Formula	Space group	Case	Functional	Remark	Result
zircon-type hafnium(IV) silicate	-	Mn at the Hf position, charge -1, spin 2, about C2v symmetry, nucleus: O with 1 Si at 1.63 Å, 1 Mn at 2.10 Å and 1 Hf at 2.21 Å, 2.1 Å from the atom with the most spin, mean of 2 alike	r2SCAN on HSE06 geometries	-	integrated spin magnetization in the atom's Voronoi volume 0.025 electrons
a rearranged form of amorphous Si3N4 with F and NH, after adsorbing 6.9 HF per nm²	-	1.16 nm² cell	HSE06//r2SCAN+rVV10	a rebuilt layer, which a real surface needn't reach; one patch of a glass that a learned potential made	valence band maximum of the slab's upper half relative to vacuum -7.19 eV; lowest unoccupied eigenvalue of the upper half of the slab, aligned to the vacuum level -1.22 eV
wurtzite AlN with In on 16.7% of the cation sites and Y on 16.7% of the cation sites	-	stress-free, one quasi-random Al32In8Y8N48 cell, uniform polarization reversal through the layered hexagonal structure	HSE06 on r2SCAN+rVV10 geometries	not checked against measurements	polarisation switching barrier 257.6 meV per formula unit
monolayer-F-covered 4H-SiC(0001), one F per top-layer Si atom	-	etch step (*C)3SiF + F(g) → (*C)2SiF2 + *C• (F• breaking the Si-C back bond, from the Si side), surface unit cell of 0.98 nm²	r2SCAN+rVV10	on the hexagonally stacked one of this polytype's two terraces	atomic charge of the reacting C atom at the transition state from Bader analysis -2.89 e; atomic charge of the reacting Si atom at the transition state from Bader analysis 3.04 e; atomic charge of the reacting F atom at the transition state from Bader analysis -0.29 e
amorphous ZnSnO₃ network	-	reaction Zn-O + NH3 → Zn-NH2 + H-O of one molecule with one Zn-O bond, one representative site: d(Zn–O) = 1.91 Å, attacked Zn neighbors 4 O, leaving O neighbors 2 Zn + 1 Sn, ∠Zn–O–X = 103°, 117° from this bond	rev-vdW-DF2 on r2SCAN+rVV10 geometries	barely checked against measurements; a learned potential made the glass; other bonds change too; probably about 0.2 eV too low, to judge by coupled cluster on molecules; the search is unsure in glasses with a metal; next to no barrier is left with zero-point energy	transition-state energy above the molecule's lowest state beside the bond 0.10 eV
RuCl₄ adsorbed on C₂H₅-precovered Ru(0001) with 4.9 C₂H₅ per nm²	-	1.02 nm² surface supercell	rev-vdW-DF2	this method missed its lab check on clean surfaces; the layer rearranges into a higher form than its reference, and a lower one may exist; it may split as it lands; the layer has a lower arrangement that the search missed; the search may have missed a lower arrangement of the layer	ΔE_ads relative to the clean surface (positive = weaker adsorption) 1.87 eV
magnesium monoxide	-	Au at the Mg position, charge +2, spin 1/2, about D4h symmetry, nucleus: Mg with 6 O at 2.04 to 2.11 Å, 4.29 Å from the atom with the most spin, mean of 2 alike	DD-PBE0 on HSE06 geometries	the isotropic part lacks core polarization	²⁵Mg Fermi contact term a_iso -2.55 MHz; anisotropic ²⁵Mg hyperfine coupling constant b (A∥ = a + 2b) -0.68 MHz
C on O's site with added H near the interface of amorphous Al2O3 on amorphous InGaZn4O7	-	6.6 Å into the amorphous InGaZn4O7 from interface 1	HSE06	one site in one model; the passivant doesn't stay bonded at the defect; this method missed its lab check	isotropic C-13 hyperfine coupling of the atom with the most spin at charge state 0 72.8 MHz
F-terminated diamond(111), one F per top-layer C atom	-	etch step (*C)3CF + HF(g) → (*C)2CF2 + *CH (HF breaking the C-C back bond), 0.88 nm² supercell	r2SCAN+rVV10	not checked against measurements	E_ads of the reactant (negative if bound) -0.12 eV; product energy relative to the separated reactants 7.92 eV
gaseous Cu(C8H23Si3)(C11H20N2) (C8H23Si3 has SMILES CC[Si-]([Si](C)(C)C)[Si](C)(C)C, C11H20N2 has SMILES CC(C)(C)n1[c-][n+](C(C)(C)C)cc1)	-	from the crystal structure (P-1, Z = 2, primitive cell)	rev-vdW-DF2	-	dipole moment μ 8.82 D; lowest harmonic vibrational frequency 12 cm-1; mean bond length ⟨d(Cu–C)⟩ 1.925 Å; mean bond length ⟨d(Cu–Si)⟩ 2.263 Å
bare GaP (110) surface	-	reaction Te(C2H5)2(g) → TeC2H5* + C2H5* (dissociative adsorption; TeC2H5 goes to the Ga atom and C2H5 to the P atom) at two bonded surface atoms (bare Ga and bare P), 1.25 nm² surface cell	r2SCAN+rVV10	its k-points omit Γ, so the gap may be too wide	pre-reaction HOMO level of the slab relative to E_vac -5.79 eV; vacuum-aligned lowest empty level of the slab before the surface reaction -3.92 eV
amorphous oxide of In and Ga in the atomic ratio 2:1	-	O atom (bonded to 1 In and 2 Ga; 2.70 Å from the defect) at an O vacancy holding one H (charge +1; as H on metal; the missing O was bonded to 4 In; nearest metals In at 2.2 Å, In at 2.2 Å, In at 2.4 Å, In at 2.6 Å and In at 3.6 Å)	r2SCAN	such values missed their lab check; a learned potential made the glass	C_Q(¹⁷O) 5.51 MHz; asymmetry parameter η of the electric field gradient tensor 0.55
amorphous Ga-Zn oxide (Ga:Zn = 1:1)	-	Zn atom (bonded to 4 O; 3.67 Å from the defect) at an O vacancy with one H 2.2 Å away (charge -1; as H on metal; the missing O was bonded to 1 Ga and 3 Zn; the metals nearest to the vacant site are Ga at 1.5 Å, Zn at 1.7 Å, Zn at 1.8 Å, Zn at 2.0 Å and Ga at 3.3 Å)	r2SCAN	such values missed their lab check; a learned potential made the glass; metals trap two of the electrons; the sign means little, as η is near 1	⁶⁷Zn quadrupolar coupling constant C_Q -20.7 MHz; asymmetry parameter η of the electric field gradient tensor 0.95
aqueous GaCl₂(H₂O)-NH₂ + HF reaction (Ga–N cleavage, GaN cluster model)	-	3 extra explicit H2O, [etchant] = 1 M, incoming ligand coordinates to the metal first	B3LYP-D4/C-PCM	this method missed its lab check; the metal has fewer neighbors than in many solids, so may react far more easily than its film; the metal may hold too few waters; ωB97M-V's barriers on metals are below measured ones	ΔG(lower → upper point) at T = 25 °C using the barrier-determining pair from ωB97M-V 32.7 kJ/mol
(-111)-oriented monoclinic HfO₂ after surface hydroxylation (2.3 × 10¹⁴ terminal and 2.3 × 10¹⁴ bridging OH groups/cm²)	-	P atom (in Cl2P; bonded to 2 Cl, and to O of the surface) of reacted PCl3 (split into Cl2P (on Hf and O) and Cl (on Hf)), surface coverage 0.76 nm⁻²	r2SCAN+rVV10	other products may be lower	d_min(P–Cl) 2.11 Å; max. P-Cl bond distance 2.20 Å; r(P_ads–O_surf) 1.54 Å; height along the surface normal, measured from the adsorbate-free slab's topmost heavy atom 1.5 Å
titanium trialuminide	I4/mmm	suspended 1.02 nm diameter [100]-oriented nanowire, D022, Al₁₅Ti₅ per repeat unit (20 atoms), T = 300 K, conduction along the nanowire axis	PBEsol on rescaled r2SCAN geometries	not checked against measurements; functionals differ widely on its moments	ballistic conductance Gb with EF shifted by -0.2 eV 5.24 G₀; ballistic conductance Gb with EF shifted by -0.1 eV 5.55 G₀; ballistic conductance Gb with EF shifted by +0.1 eV 4.84 G₀; ballistic conductance Gb with EF shifted by +0.2 eV 4.13 G₀
oxygen-doped wurtzite AlN (6.25% of the anion sites) with 2.08% compensating cation vacancies	-	(0001) film at +1% biaxial strain, Al47N45O3 cell, uniform polarization reversal through the layered hexagonal structure	PBEsol	the same calculation in r2SCAN+rVV10 missed its lab check; real films switch at far lower fields	intrinsic coercive field from the maximum slope of the switching path, forward 30.5 MV/cm; ideal coercive field from the steepest point of the switching energy profile, backward 30.5 MV/cm
amorphous In-Ga-Zn oxide (In:Ga:Zn = 10:1:1)	-	O atom (bonded to 3 In and 1 Zn; 3.05 Å from the defect) at an O vacancy with one H 2.7 Å away (charge -1; as H on metal; the missing O was bonded to 3 In; the metals nearest to the vacant site are Ga at 1.6 Å, In at 2.1 Å, In at 2.1 Å, In at 2.2 Å and In at 3.9 Å)	r2SCAN	not checked against measurements; a learned potential made the glass; it may ionize in a larger cell; metals trap two of the electrons, and in HSE06 such forms are almost never as stable as charge +1; without the cell's charged background, about 0.2 eV higher per unit of positive charge; with the core hole its sign may differ	initial-state chemical shift of the O 1s binding energy from its mean in the defect-free film 0.10 eV; O 1s BE shift (initial state only, same atom, defective minus pristine) -0.01 eV
gas-phase proton-transfer reaction VCl₄ + H₂O₂ → V(OOH)Cl₃ + HCl	-	-	r2SCAN-D4//ωB97X-D3(BJ)	the same calculation in ωB97M-V missed its lab check on activation energies	activation enthalpy ΔH‡ at 298 K for the doublet pathway from isolated reactants -2.7 kJ/mol
H_i in a-In-Si-O (In:Si = 14:1)	-	averaged across samples	HISS + transition-state theory with r2SCAN prefactors	a learned potential made the glass; the activation energy is too high, to judge by measurements on In-Ga-Zn oxides	log10 of the effective defect diffusivity in cm²/s at 100 °C, Fermi level at the conduction band minimum, including trapping at charge -1 -18.8; log10 of the effective defect diffusivity in cm²/s at 200 °C, Fermi level at the conduction band minimum, including trapping at charge -1 -15.1; log10 of the effective defect diffusivity in cm²/s at 300 °C, Fermi level at the conduction band minimum, including trapping at charge -1 -12.7; log10 of the effective defect diffusivity in cm²/s at 400 °C, Fermi level at the conduction band minimum, including trapping at charge -1 -11.0
zinc monoxide	P6₃mc	vacancy on the Zn sublattice near the core of the pure-screw threading dislocation with b = [0001], pure screw, b = [0001] along its own line, minimum-energy core found, single defect in a cell 10.4 Å long along the line	dielectric-dependent r2SCAN hybrid on r2SCAN geometries	the same calculation in r2SCAN missed its lab check in Si	binding energy to the dislocation (positive = attractive) for a mid-gap Fermi level, charge state 0 at the core and -2 in the bulk 3.52 eV
a-InGaZnO (In:Ga:Zn = 4:2:3)	-	In atom (with a share of the trapped electrons; neighbours O at 2.05, 2.16, 2.20, 2.31 and 2.42 Å; nearest metal Zn at 2.98 Å; 2.14 Å from the defect) at an O vacancy with one H 3.4 Å away (charge -1; as H on metal; the missing O was bonded to 1 In, 1 Ga and 2 Zn; the metals nearest to the vacant site are In at 1.4 Å, In at 2.1 Å, In at 2.1 Å, Zn at 3.0 Å and Ga at 3.4 Å)	r2SCAN	not checked against measurements; a learned potential made the glass; metals trap two of the electrons, and in HSE06 such forms are almost never as stable as charge +1; without the cell's charged background, about 0.2 eV higher per unit of positive charge; with the core hole its sign may differ	initial-state chemical shift of the In 1s binding energy from its mean in the defect-free film 0.03 eV; In 1s BE shift (initial state only, same atom, defective minus pristine) 0.09 eV
amorphous oxide of Ga and Zn in the atomic ratio 5:1	-	O atom (bonded to 2 Ga and 1 Zn; 3.21 Å from the defect) at interstitial H (charge -1; as H on metal; nearest metals Ga at 1.7 Å, Ga at 1.8 Å, Ga at 2.8 Å, Ga at 3.0 Å and Ga at 3.6 Å)	HSE06 on r2SCAN geometries	such values missed their lab check; a learned potential made the glass; usually not the lowest form at this charge; includes a lasting rearrangement of the glass	C_Q(¹⁷O) 6.43 MHz
tungsten monocarbide	P-6m2	WC prototype, [2-1-10] compression, all other stresses zero	PBEsol	-	compressive Cauchy stress at a compressive strain of 12% 118.4 GPa; compressive Cauchy stress at a compressive strain of 14% 147.1 GPa; compressive Cauchy stress at a compressive strain of 16% 178.3 GPa; compressive Cauchy stress at a compressive strain of 18% 202.5 GPa; compressive Cauchy stress at a compressive strain of 20% 214.7 GPa
bare (111)-oriented aluminum surface	-	C atom (in CO; bonded to O, and to Al of the surface) of reacted CO2 (split into O (on Al) and CO (on Al)), surface coverage 0.91 nm⁻²	RPBE ΔSCF on r2SCAN+rVV10 geometries	not checked against measurements; other products may be lower	work-function-corrected C 1s binding energy shift vs. C with 2 bonded O neighbours in CO₂ vapour (Φ of the adsorbate-free surface added) -7.57 eV
Sr and Si co-doped wurtzite AlN (4.17% and 4.17% of cation sites, respectively)	-	stress-free, one Al₄₄Sr₂Si₂N₄₈ SQS, most favourable unconstrained ferroelectric reversal path identified in a cell of 48 f.u.	r2SCAN+rVV10	-	V/N_cation at the transition state 21.76 Å3; c/a ratio at the transition state 1.629; calculated Eg (at the transition state) 3.40 eV
O interstitial near the amorphous Al₂O₃/amorphous In₃GaZn₂O₈ interface	-	depth 2.9 Å in a-Al₂O₃ from interface 2, q = +2: 2 Al and 1 In neighbours, q = -2: 2 Al and 1 Zn neighbours	HISS	one site in one model; includes a wider rearrangement of the stack; the defect moves or rebonds away from this site; its depth differs with its charge; the same calculation in HSE06 missed its lab check	(+2/+1) charge transition level above the a-In₃GaZn₂O₈ VBM 1.07 eV
amorphous In-Ga oxide (In:Ga = 1:5)	-	O atom (bonded to 1 In and 2 Ga; 3.61 Å from the defect) at an O vacancy (charge +2; the missing O was bonded to 1 In and 2 Ga; nearest metals Ga at 2.5 Å, In at 2.7 Å, In at 3.4 Å, Ga at 3.6 Å and Ga at 3.7 Å)	HSE06 on r2SCAN geometries	such values missed their lab check; a learned potential made the glass; includes a lasting rearrangement of the glass	C_Q(¹⁷O) 6.86 MHz
metallic silver	Fm-3m	bismuth on a silver site at a coherent twin boundary (CTB) on (111)	r2SCAN (VASP)	-	relaxation volume Ω_rel in the bulk-like region distant from the fault 7.6 Å3
Br loss from Al(CH₃)₃Br* to give Al(CH₃)₃* and Br* on the Al-terminated (110) facet of Al₃Ta already carrying 8.6 C adatoms per nm²	-	1.4 nm² surface supercell	r2SCAN+rVV10//rev-vdW-DF2	the same calculation in rev-vdW-DF2 missed its lab check on clean surfaces' barriers; the surface itself rearranges; the layer rearranges into a lower form than its reference; the layer has a lower arrangement that the search missed; counts from the reactant's rearranged layer; may include a further rebuilding of the surface	activation energy from the adsorbed reactant 0.77 eV
gallium mononitride	-	Li at the Ga position complexed with Sc at the Ga position, total magnetic moment 2 μB for q = 0 and 1 μB for q = -1	r2SCAN	the spin is unsure; this method missed its lab check	ε(0/-) − Ev 0.26 eV; Ec − ε(0/-) 2.10 eV
amorphous InGaZnO₄ bearing 6.9 OH groups per square nanometer	-	surface Ga atom (bonded to 3 O, and to N of the adsorbate; 1.4 Å below the adsorbate-free surface's top heavy atom) beside the adsorbed product of the step O-H* + O-Zr(C5H5)(NMe2)2* → (O)2Zr(C5H5)(NMe2)* + HNMe2 (earlier: ZrCp(NMe2)3 binds at O-H and loses NMe2 as HNMe2), surface coverage 0.86 nm⁻²	PBEsol ΔSCF on r2SCAN+rVV10 geometries	its lab check passed, but had no case like this; one small patch, and a learned potential made the glass; the surface is metastable, as it has a lower form; its calibration, in a metal, may not carry over; the product may have lower forms	Ga 2p3/2 binding energy (referenced to the vacuum level of the adsorbate-free surface, calibrated to one measured line) 1122.45 eV